tetragonal SnCdO$_2$ (P4/nmm) by HSEsol → theoretical smallest direct gap 1.935 eV
cubic CsPbBr3 (Pm-3m) by HSE06 → theoretical smallest direct gap 2.408 eV